We ran r²SCAN+D3(BJ) on rhombohedral SiCl3 [R-3, No. 148] and found that its min. optical phonon freq. at Γ (imag. as negative) is 36.13 cm⁻¹.

When monoclinic CaPd3ZnAl [P2/m, No. 10] is calculated with PET-OMat-S (machine-learned potential), the min. optical phonon freq. at Γ (imag. as negative) is 74.26 cm⁻¹.